rhombohedral BaMg₂Zn₂Ge₂(112̄0) [R3̄m] (4.5 Å thick) was studied in GGA-PBEsol, where its conduction band minimum below the vacuum level equals 3.3 eV. tetragonal NbW₃ [P4₂/mmc] was studied in EV93, where its DOS within ~0.4 eV of EF equals 0.655 states/eV per atom. The (101) surface of V8W [I4/mmm] (11.3 Å film) was studied in r²SCAN, where its DOS within ~0.2 eV of EF equals 1.245 states/eV per atom. Within LDA, rhombohedral PtNi₂Si₄(112̄0) [R3̄m] (5.5 Å thick) is found to have an electron work function of 5.0 eV. orthorhombic Ba₂AuIn₄Ge₃ [C222] was studied in HSE03, where its DOS within ~0.4 eV of EF equals 0.346 states/eV per atom. trigonal Nb₂CuCS₂(112̄0) [P3m1] (10.0 Å thick) was studied in vdW-DF3-opt1, where its electron work function equals 4.7 eV. Within PET-OMat-S (machine-learned potential), cubic Cd₄STe₃ [P4̄3m] is found to have a formation energy per atom of -0.5 eV per atom. The point defect Se_Sb in a sheet of GeSbTe₃ (1 out of 8) was studied in vdW-DF-cx, where its electron work function equals 5.0 eV.